formula & space group & case & functional & remark & result \\
\hline
Th2AlH4(310) surface & I4/mcm, no. 140 & H-terminated, with Th beneath & DFT (r2SCAN) & - & Δz of surface H (positive away from the slab center) -0.01 angstrom \\
V2MoO8 & Cmm2, no. 35 & neutral Mo monovacancy (v_Mo), Mo-rich regime & r2SCAN+rVV10 & Another defect let the crystal relax to a form that is 2 meV per atom lower, so the crystal is unstable at 0 K & defect formation energy 11.38 eV \\
ZnTe & F-43m & Al on Zn's site next to Al on Zn's site & hybrid DFT (HSE06) & - & metastable (2+/1+) charge transition level above the VBM 2.17 eV; metastable (2+/1+) charge transition level below the CBM 0.07 eV; metastable (1+/0) charge transition level above the VBM 1.31 eV; metastable (1+/0) charge transition level below the CBM 0.93 eV \\
Mg3HgS4 & P-43m & Cr on Mg's site, in the growth that favours it most & r2SCAN with HSE06 band edges & further charges may be stable & formation energy (EF = Eg/2) 1.32 eV \\
magnesium metavanadate(100) surface & C2/c, no. 15 & O-terminated, with O, V and O beneath, from the bulk band edges & hybrid DFT (HSE06) & - & ionization energy 10.51 eV \\
alpha′-gallium(III) sulfide & Cc, no. 9 & Sn substituting for Ga (Sn_Ga), 4a site (0, 0.07, 0), most favorable growth conditions for the defect & r2SCAN with HSE06 band edges & - & formation energy (EF = Eg/2) 1.05 eV \\
LiMnFeF6 & P321 & Li migration by the vacancy mechanism, charge: 1, path: the easiest & HSE06 on a learned potential's paths & - & E_mig 0.46 eV \\
niobium ditelluride & P6_3/mmc, no. 194 & - & r2SCAN+rVV10 & - & electron affinity of the monolayer 5.10 eV; net magnetisation M of the isolated layer 1 μB per formula unit; monolayer thickness excluding van der Waals radii 3.66 angstrom; monolayer strain on release from the crystal -0.3 %; centre-to-centre layer separation in the crystal 6.90 angstrom; nearest atom-pair distance across the interlayer gap 3.91 angstrom \\
MgFeSi2O6(001) surface & C2/c, no. 15 & O-terminated, with O, O and Si beneath, from the bulk band edges & hybrid DFT (HSE06) & - & ionization energy 5.36 eV \\
Ca2PtRhO6(010) surface & C2/m, no. 12 & Ca2PtRhO6-terminated, with Ca2PtRhO6 beneath & DFT (r2SCAN) & - & Δz of surface Ca (positive away from the slab center) 0.03 angstrom; Δz of surface Pt (positive away from the slab center) 0.22 angstrom; Δz of surface Rh (positive away from the slab center) -0.15 angstrom \\
CuMg5O6(021) surface & C2/m, no. 12 & terminated by a half-occupied layer of O, with a half-occupied layer of Cu, a half-occupied layer of O and Mg beneath, from the bulk band edges & DFT (r2SCAN) & - & conduction band minimum below the vacuum level 3.92 eV \\
Sc3Si5 & Fdd2 & (010) surface, ending in Si over ScSi & DFT (r2SCAN) & - & work function φ 4.14 eV \\